Calculated properties

Compound & Symmetry & Method & Result \\
\hline
BaSr$_{3}$Hg$_{4}$In$_{4}$ & Pm & PET-OMat-S (machine-learned potential) & heat of formation -0.5 eV atom⁻¹ \\
Ca$_{2}$MnO$_{3}$ & P$\bar{3}$m1 & rigid-ion Morse (force field) & average volume per atom 13 Å³ per atom \\